Calculated properties

- the reaction Si2Cl6* → 2 SiCl3* on Si-terminated CoSi2(111) precovered with 0.7 iPr-dad per nm², 1.49 nm² cell, iPr-dad: 1,4-diisopropyl-1,4-diazabutadiene: harmonic transition-state theory on rev-vdW-DF2 (remark: this method missed its lab check on clean surfaces' barriers; only an estimate, as no saddle converged; may be too fast, as any rise to the separated fragments isn't counted) log10 of the forward rate constant in s⁻¹ at 200 °C 0.2, log10 of the forward rate constant in s⁻¹ at 300 °C 2.3, log10 of the forward rate constant in s⁻¹ at 400 °C 3.8, log10 γ (reaction probability per gas-phase collision with the surface, no blocking by the layer, 300 °C) -8.8
- reaction Hf(MeCp)N* + H* → HfN* + MeCpH* on Hf/N-terminated HfN(100), MeCpH: 1-methylcyclopentadiene: harmonic transition-state theory on rev-vdW-DF2 (remark: this method missed its lab check on barriers; close to its periodic image, so may depend on the cell's size; the path's real top is probably higher; only an estimate, as no saddle converged) log10 of the forward rate constant in site⁻¹ s⁻¹ at 200 °C and unit coverages -7.2, log10 of the forward rate constant in site⁻¹ s⁻¹ at 300 °C and unit coverages -3.8, log10 of the forward rate constant in site⁻¹ s⁻¹ at 400 °C and unit coverages -1.4, log10 of the reverse reaction rate per site in s⁻¹ at unit coverages and 300 °C 8.5
- surface reaction AlH(CH3)2* → AlH(CH3)* + CH3* on θ-phase CuAl2(101) (Al/Cu termination): harmonic transition-state theory on optB88-vdW//rev-vdW-DF2 (remark: the same calculation in rev-vdW-DF2 missed its lab check on barriers; it probably has a faster way to split) log10 of the forward rate constant in s⁻¹ at 200 °C 8.8, log10 of the forward rate constant in s⁻¹ at 300 °C 9.4, log10 of the forward rate constant in s⁻¹ at 400 °C 9.8, log10 of the reverse reaction rate per site in s⁻¹ at unit coverages and 300 °C 9.2, log10 of the reactive uptake coefficient per gas-surface collision at T = 300 °C 0.0
- the reaction CH2NCH* → CHNCH* + H* on Pt(111): harmonic transition-state theory on r²SCAN+rVV10//rev-vdW-DF2 (remark: the same calculation in rev-vdW-DF2 missed its lab check on barriers) log10 of the forward rate constant in s⁻¹ at 200 °C 6.2, log10 of the forward rate constant in s⁻¹ at 300 °C 7.4, log10 of the forward rate constant in s⁻¹ at 400 °C 8.3, log10 of the reverse reaction rate per site in s⁻¹ at unit coverages and 300 °C 6.3
- bond-breaking step CH3CH2OH* → CH3CHOH* + hydrogen adatom on iridium (111) with a preadsorbed CO density of 7.8 nm⁻², lateral cell area: 1.03 nm²: harmonic transition-state theory on optB88-vdW//rev-vdW-DF2 (remark: the same calculation in rev-vdW-DF2 missed its lab check on clean surfaces' barriers; the layer rearranges into a higher form than its reference, and a lower one may exist) log10 of the forward rate constant in s⁻¹ at 200 °C 1.2, log10 of the forward rate constant in s⁻¹ at 300 °C 3.2, log10 of the forward rate constant in s⁻¹ at 400 °C 4.6, log10 of the reverse reaction rate per site in s⁻¹ at unit coverages and 300 °C 5.7, log10 γ (reaction probability per gas-phase collision with the surface, no blocking by the layer, 300 °C) -8.9
- reaction Ti(cyclo[CCHCHCHCH])Cl3* → TiCl3* + cyclo[CCHCHCHCH]* on Si-terminated C49-TiSi2(021) (axes a < c < b): harmonic transition-state theory on rev-vdW-DF2 (remark: this method missed its lab check on barriers; the saddle has no imaginary mode on a rigid slab; a much lower path may exist; DFT didn't follow the whole path) log10 of the forward rate constant in s⁻¹ at 200 °C 0.7, log10 of the forward rate constant in s⁻¹ at 300 °C 2.9, log10 of the forward rate constant in s⁻¹ at 400 °C 4.4
- reaction HCN* → CH* + N* on Al-terminated D023-ZrAl3(110): harmonic transition-state theory on r²SCAN+rVV10//rev-vdW-DF2 (remark: the same calculation in rev-vdW-DF2 missed its lab check on barriers) log10 of the forward rate constant in s⁻¹ at 200 °C 7.3, log10 of the forward rate constant in s⁻¹ at 300 °C 8.3, log10 of the forward rate constant in s⁻¹ at 400 °C 9.0, log10 of the reverse reaction rate per site in s⁻¹ at unit coverages and 300 °C -2.6, log10 of the reactive uptake coefficient per gas-surface collision at T = 300 °C 0.0
- the reaction MoO2Br2* → MoO2Br* + Br* on Si-terminated Mo5Si3(110): harmonic transition-state theory on RPBE//rev-vdW-DF2 (remark: the barrier may be too low, as DFT didn't follow the whole path; it probably has a faster way to split) log10 of the forward rate constant in s⁻¹ at 200 °C 12.1, log10 of the forward rate constant in s⁻¹ at 300 °C 12.4, log10 of the forward rate constant in s⁻¹ at 400 °C 12.5, log10 of the reverse reaction rate per site in s⁻¹ at unit coverages and 300 °C 4.6, log10 of the reactive uptake coefficient per gas-surface collision at T = 300 °C 0.0
- SiF2N(CH3)2(ads) → N(CH3)2(ads) + SiF2(ads) on Mo/Si-terminated t-MoSi2(110): harmonic transition-state theory on r²SCAN+rVV10//rev-vdW-DF2 (remark: the same calculation in rev-vdW-DF2 missed its lab check on barriers) log10 of the forward rate constant in s⁻¹ at 200 °C 1.7, log10 of the forward rate constant in s⁻¹ at 300 °C 3.7, log10 of the forward rate constant in s⁻¹ at 400 °C 5.2, log10 of the reverse reaction rate per site in s⁻¹ at unit coverages and 300 °C 8.4
- *Mo(NH3)Cl5 → *Mo(HCl)(NH2)Cl4 on β-Mo2N(001) (Mo/N termination): harmonic transition-state theory on RPBE//rev-vdW-DF2 (remark: only an estimate, as no saddle converged) log10 of the forward rate constant in s⁻¹ at 200 °C -5.4, log10 of the forward rate constant in s⁻¹ at 300 °C -2.3, log10 of the forward rate constant in s⁻¹ at 400 °C -0.1, log10 k_r (s⁻¹) for the reverse reaction at 300 °C 6.7
- reaction Al(dmap)(CH3)* → Al(dmap)* + CH3* on Al/Cu-terminated η2-CuAl(001) (axes b < c < a), dmap: 1-dimethylamino-2-propoxide: harmonic transition-state theory on RPBE//rev-vdW-DF2 (remark: the barrier may be too low, as DFT didn't follow the whole path) log10 of the forward rate constant in s⁻¹ at 200 °C 4.6, log10 of the forward rate constant in s⁻¹ at 300 °C 6.0, log10 of the forward rate constant in s⁻¹ at 400 °C 7.0, log10 of the reverse reaction rate per site in s⁻¹ at unit coverages and 300 °C 4.5
- reaction Al(CH3)3* → Al(CH3)2* + CH3* on Al-terminated γ-TiAl(110) precovered with 3.7 CH3CH(CH3)O per nm², lateral cell area: 1.37 nm²: harmonic transition-state theory on optB88-vdW//rev-vdW-DF2 (remark: the same calculation in rev-vdW-DF2 missed its lab check on clean surfaces' barriers; an adsorbed state may be short-lived; it may split as it lands; the layer rearranges into a higher form than its reference, and a lower one may exist; the search may have missed a lower arrangement of the layer; the barrier may be far too high, as the top wasn't joined to the reactant; no saddle, as the path falls straight to the products) log10 of the forward rate constant in s⁻¹ at 200 °C 3.8, log10 of the forward rate constant in s⁻¹ at 300 °C 4.8, log10 of the forward rate constant in s⁻¹ at 400 °C 5.5
- reaction MoCp2Cl2* + Al* → MoCp2Cl* + AlCl* on Mo(110) precovered with 14.3 Al per nm², lateral cell area: 1.75 nm²: harmonic transition-state theory on r²SCAN+rVV10//rev-vdW-DF2 (remark: the same calculation in rev-vdW-DF2 missed its lab check on clean surfaces' barriers; the barrier may be too high, as the path starts above the reactants' lowest state; a lower path, on which other bonds change too, may exist; may be too fast, as any rise to the separated fragments isn't counted) log10 of the forward rate constant in site⁻¹ s⁻¹ at 200 °C and unit coverages 3.6, log10 of the forward rate constant in site⁻¹ s⁻¹ at 300 °C and unit coverages 4.8, log10 of the forward rate constant in site⁻¹ s⁻¹ at 400 °C and unit coverages 5.7
- reaction Ni(tmeda)(C2H5)Cl* + H* → Ni(tmeda)Cl* + C2H6* on Al-terminated Ni2Al3(10-11), tmeda: tetramethylethylenediamine: harmonic transition-state theory on optB88-vdW//rev-vdW-DF2 (remark: the same calculation in rev-vdW-DF2 missed its lab check on barriers; a bond is so stretched that an adsorbate may be little more than its pieces; a pose with a barely broken bond is lower) log10 of the forward rate constant in site⁻¹ s⁻¹ at 200 °C and unit coverages -3.0, log10 of the forward rate constant in site⁻¹ s⁻¹ at 300 °C and unit coverages 0.0, log10 of the forward rate constant in site⁻¹ s⁻¹ at 400 °C and unit coverages 2.1
- the reaction Rh(EtCp)(chd)* → Rh(cyclo[C(CHCH3)CHCHCHCH])(chd)* + H* on Rh(211) precovered with 11.2 H per nm², 1.78 nm² cell, chd: 1,3-cyclohexadiene: harmonic transition-state theory on RPBE//rev-vdW-DF2 (remark: may be too fast, as any rise to the separated fragments isn't counted; the reactant is unbound in this method, so this means little) log10 of the forward rate constant in s⁻¹ at 200 °C 7.2, log10 of the forward rate constant in s⁻¹ at 300 °C 8.1, log10 of the forward rate constant in s⁻¹ at 400 °C 8.8
- MoCl5* + H* → MoCl4* + HCl* on Mo3Si(110) (Si termination, precovered with 14.8 H per nm²), lateral cell area: 1.35 nm²: harmonic transition-state theory on RPBE//rev-vdW-DF2 (remark: the layer rearranges into a higher form than its reference, and a lower one may exist; only an estimate, as no saddle converged; may be too fast, as any rise to the separated fragments isn't counted) log10 of the forward rate constant in site⁻¹ s⁻¹ at 200 °C and unit coverages 1.3, log10 of the forward rate constant in site⁻¹ s⁻¹ at 300 °C and unit coverages 3.6, log10 of the forward rate constant in site⁻¹ s⁻¹ at 400 °C and unit coverages 5.2
- the reaction Sc(N(CH3)2)3* → Sc(CH3NCH2)(N(CH3)2)2* + H* on Al/Sc-terminated Al3Sc(111) precovered with 10.3 Sc per nm², 2.03 nm² cell: harmonic transition-state theory on RPBE//rev-vdW-DF2 (remark: the program warned about an electronic state; may be too fast, as any rise to the separated fragments isn't counted) log10 of the forward rate constant in s⁻¹ at 200 °C 6.4, log10 of the forward rate constant in s⁻¹ at 300 °C 7.5, log10 of the forward rate constant in s⁻¹ at 400 °C 8.2, log10 of the reactive uptake coefficient per gas-surface collision at T = 300 °C 0.0
- the reaction SiHCl3* → SiHCl2* + Cl* on Ni/Si-terminated NiSi(111) precovered with 1.9 acac per nm², 1.54 nm² cell, acac: acetylacetonate: harmonic transition-state theory on r²SCAN+rVV10//rev-vdW-DF2 (remark: the same calculation in rev-vdW-DF2 missed its lab check on clean surfaces' barriers; the path may rise further; only an estimate, as no saddle converged) log10 of the forward rate constant in s⁻¹ at 200 °C 8.2, log10 of the forward rate constant in s⁻¹ at 300 °C 8.8, log10 of the forward rate constant in s⁻¹ at 400 °C 9.2, log10 of the reverse reaction rate per site in s⁻¹ at unit coverages and 300 °C -2.5, log10 γ (reaction probability per gas-phase collision with the surface, no blocking by the layer, 300 °C) -3.1
- elementary step CNH2* → NH2* + C* on NiAl(100) with Al termination: harmonic transition-state theory on r²SCAN+rVV10//rev-vdW-DF2 (remark: the same calculation in rev-vdW-DF2 missed its lab check on barriers) log10 of the forward rate constant in s⁻¹ at 200 °C 8.4, log10 of the forward rate constant in s⁻¹ at 300 °C 9.3, log10 of the forward rate constant in s⁻¹ at 400 °C 9.9, log10 of the reverse reaction rate per site in s⁻¹ at unit coverages and 300 °C -10.7
- surface reaction RuCl2(CO)3_ads → RuCl(CO)3_ads + Cl_ads on Ru(0001) with 15.7 × 10¹⁴ cm⁻² of preadsorbed Zn, lateral cell area: 1.02 nm²: harmonic transition-state theory on RPBE//rev-vdW-DF2 (remark: it may split as it lands; may be too fast, as any rise to the separated fragments isn't counted) log10 of the forward rate constant in s⁻¹ at 200 °C 10.1, log10 of the forward rate constant in s⁻¹ at 300 °C 10.6, log10 of the forward rate constant in s⁻¹ at 400 °C 11.0
- reaction Ru(chd)(CO)3* → Ru(CO)3* + chd* on Al-terminated RuAl(100) precovered with 1.9 CH3CH(CH2)CH3 per nm², 1.61 nm² cell, chd: 1,3-cyclohexadiene: harmonic transition-state theory on optB88-vdW//rev-vdW-DF2 (remark: the same calculation in rev-vdW-DF2 missed its lab check on clean surfaces' barriers; a lower path may have been missed; DFT didn't follow the whole path; may be too fast, as any rise to the separated fragments isn't counted) log10 of the forward rate constant in s⁻¹ at 200 °C 7.1, log10 of the forward rate constant in s⁻¹ at 300 °C 8.2, log10 of the forward rate constant in s⁻¹ at 400 °C 9.0
- reaction H2* + Cl* → HCl* + H* on Si-terminated IrSi(011) (axes b < a < c) precovered with 8.9 Cl per nm², lateral cell area: 1.57 nm²: harmonic transition-state theory on optB88-vdW//rev-vdW-DF2 (remark: the same calculation in rev-vdW-DF2 missed its lab check on clean surfaces' barriers) log10 of the forward rate constant in site⁻¹ s⁻¹ at 200 °C and unit coverages 4.9, log10 of the forward rate constant in site⁻¹ s⁻¹ at 300 °C and unit coverages 6.3, log10 of the forward rate constant in site⁻¹ s⁻¹ at 400 °C and unit coverages 7.2, log10 of the reverse reaction rate per site in s⁻¹ at unit coverages and 300 °C 2.2
- the reaction Rh(Cp)* → Rh(cyclo[CCHCHCHCH])* + H* on Si-terminated MnP-type RhSi(011) (axes b < a < c) precovered with 15.2 Si per nm², 1.58 nm² cell: harmonic transition-state theory on rev-vdW-DF2 (remark: this method missed its lab check on clean surfaces' barriers; the surface itself rearranges) log10 of the forward rate constant in s⁻¹ at 200 °C -0.4, log10 of the forward rate constant in s⁻¹ at 300 °C 1.8, log10 of the forward rate constant in s⁻¹ at 400 °C 3.4
- the reaction NiCl2* + B* → NiCl* + BCl* on Ni(111): harmonic transition-state theory on r²SCAN+rVV10//rev-vdW-DF2 (remark: the same calculation in rev-vdW-DF2 missed its lab check on barriers; the saddle is only one stage's, and another may be higher; a lower path, on which other bonds change too, may exist; DFT didn't follow the whole path) log10 of the forward rate constant in site⁻¹ s⁻¹ at 200 °C and unit coverages 5.8, log10 of the forward rate constant in site⁻¹ s⁻¹ at 300 °C and unit coverages 7.0, log10 of the forward rate constant in site⁻¹ s⁻¹ at 400 °C and unit coverages 7.8, log10 of the reverse reaction rate per site in s⁻¹ at unit coverages and 300 °C 5.5
- the reaction TaF5* + Al* → TaF4* + AlF* on Al-terminated Al3Ta(110) precovered with 17.2 Al per nm², 1.4 nm² cell: harmonic transition-state theory on RPBE//rev-vdW-DF2 (remark: the barrier may be too low, as DFT didn't follow the whole path; a lower minimum lies just before the saddle; DFT didn't follow the whole path; may be too fast, as any rise to the separated fragments isn't counted) log10 of the forward rate constant in site⁻¹ s⁻¹ at 200 °C and unit coverages 6.9, log10 of the forward rate constant in site⁻¹ s⁻¹ at 300 °C and unit coverages 7.8, log10 of the forward rate constant in site⁻¹ s⁻¹ at 400 °C and unit coverages 8.4
- splitting of adsorbed CH3CH2CH2CH3 into adsorbed CH3CH2CH2CH2 and one hydrogen adatom on the silicon-terminated (210) face of HfSi (axis lengths b < c < a): harmonic transition-state theory on rev-vdW-DF2 (remark: this method missed its lab check on barriers) log10 of the forward rate constant in s⁻¹ at 200 °C 2.9, log10 of the forward rate constant in s⁻¹ at 300 °C 4.5, log10 of the forward rate constant in s⁻¹ at 400 °C 5.6, log10 of the reverse reaction rate per site in s⁻¹ at unit coverages and 300 °C 9.4, log10 of the reactive uptake coefficient per gas-surface collision at T = 300 °C -7.0
- decomposition of cyclo[C(CH3)(SiI)CHCHCHCH]* to (MeCp)* + SiI* over Sc/Si-terminated ScSi(010) (axis convention c < a < b): harmonic transition-state theory on RPBE//rev-vdW-DF2 (remark: the path may rise further; the barrier may be far too high, as the path may not begin at the reactant's lowest pose; only an estimate, as no saddle converged; further bonds break past the saddle) log10 of the forward rate constant in s⁻¹ at 200 °C 4.1, log10 of the forward rate constant in s⁻¹ at 300 °C 5.7, log10 of the forward rate constant in s⁻¹ at 400 °C 6.8, log10 of the reverse reaction rate per site in s⁻¹ at unit coverages and 300 °C -22.5
- the reaction SiIN(CH3)2* → N(CH3)2* + SiI* on Si/Ti-terminated Ti5Si3(0001): harmonic transition-state theory on rev-vdW-DF2 (remark: this method missed its lab check on barriers; the program warned about an electronic state) log10 of the forward rate constant in s⁻¹ at 200 °C 2.1, log10 of the forward rate constant in s⁻¹ at 300 °C 4.2, log10 of the forward rate constant in s⁻¹ at 400 °C 5.6, log10 of the reverse reaction rate per site in s⁻¹ at unit coverages and 300 °C 4.5